Simulation summary

Within PBEsol (partly with r²SCAN force constants) + T-matrix and Boltzmann transport, interstitial N in beta-Ga2O3 (C2/m) (neutral, 1 unpaired electron, 1e20 defects/cm³, averaged over directions) (remark: the same calculation in r2SCAN missed its lab check; leaves out scattering by the defect's spin or reorientation) is found to have a lattice thermal conductivity at 300 K with defect scattering from force-constant changes only (defect mass neglected) of 15.1 W/mK.
Ir_Zn in indium gallium zinc oxide (R3m) (ordered host, defect charge +3, carrier scattering of phonons omitted, direction-averaged) was studied in r²SCAN + T-matrix and Boltzmann transport (remark: this method missed its lab check on dopants that give free carriers; the defect's scattering is probably a little low; the real, disordered material conducts heat much less well), where its κ_ph (T = 300 K, n_def = 1 × 10¹⁷ cm⁻³) equals 24.0 W/mK, its lattice thermal conductivity at 300 K for a defect concentration of 1 × 10¹⁸ cm⁻³ equals 23.8 W/mK, its lattice thermal conductivity (LTC) with 1 × 10^19 defects/cm^3 at T = 300 K equals 22.2 W/mK, its κ_latt(300 K) at a defect concentration of 1×10²⁰ cm⁻³ equals 16.0 W/mK and its lattice thermal conductivity at 300 K for a defect concentration of 1 × 10²¹ cm⁻³ equals 8.26 W/mK.